DFT results

When monoclinic ordered Pd₂Ge₀.₅Si₀.₅ (C2/m) is calculated with MACE-MPA-0 (machine-learned potential) (remark: doubtful; without LO-TO splitting), the highest phonon wavenumber at q = 0 (without LO–TO splitting) is 313 cm-1.

When Os (P63/mmc) (+1% uniaxial strain along [11-20]) is calculated with PET-OMat-S (machine-learned potential) (remark: without LO-TO splitting), the highest phonon wavenumber at q = 0 (without LO–TO splitting) is 205 cm-1.